Computed values

Calculations on MgHg2Te3 (Imm2) with DFT-PBEsol yield an elastic Debye temperature of 145.0 K. Calculations on the cadmium zinc selenide CdZn6Se7 (R3m, No. 160) ((0001) in-plane biaxial strain of +0.75%) with r2SCAN+D3(BJ) yield a theoretical band gap of 1.49 eV. Calculations on the potassium thallium lead bromide KTlPb2Br6 (R3, No. 146) with PET-OMAD-S (machine-learned potential) yield a lowest optical phonon at the zone centre (negative if imaginary) of 30.51 cm⁻¹. With DFT-PBEsol, we obtain for the La-Y-Pd compound La3Y3Pd8 (R3, No. 146) an energy of formation of -0.83 eV/atom. Calculations on the strontium vanadium fluoride SrVF6 (R-3m, No. 166) (magnetic ordering: ferromagnetic) with LDA+U yield a largest spin moment on one atom of 0.962 μB. Calculations on the lead zinc sulfide Pb3ZnS4 (P4/mmm, No. 123) with MS-B86bl yield a volume of 25.1 Å³/atom. With DFT-r2SCAN, we obtain for the Zr-Nb-Ga compound ZrNbGa (I4/mmm, No. 139) (uniaxially strained by +2% along [110]) a mean transverse strain of -0.347 %. With vdW-DF2, we obtain for the Sc-Cr-Ir compound Sc2CrIr9 (P4/mmm, No. 123) a density of states within about 0.4 eV of the Fermi level of 0.860 states/eV per atom, a spin polarisation near the Fermi level of 3.40 % and a largest spin moment on one atom of 0.517 μB. Calculations on the Hf-Fe-Co-In compound HfFeCoIn (F-43m, No. 216) (lattice parameters set to TiFeCoIn values) with DFT (LDA) yield a density of states within about 0.2 eV of the Fermi level of 0.226 states/eV per atom, a mean Fermi velocity of 2.740 10⁵ m/s and a largest spin moment on one atom of 0.000 μB. Calculations on the lithium chromium oxide Li3CrO8 (I-42m, No. 121) with DFT-r2SCAN yield a net moment of 0.08 μB/atom. Calculations on CB4Cl6O (R3m, No. 160) (+3% shear, axes [11-20] and [0001]) with rVV10 (remark: doubtful: the result may have an error that comes from the set-up or the analysis) yield a hole mass (harmonic mean over directions) of 6.058 m_e. Calculations on C8H4N2S2 (P21/c) with optPBE-vdW (remark: doubtful: it includes the strain energy of another functional's geometry) yield an energy of formation of 0.01 eV/atom.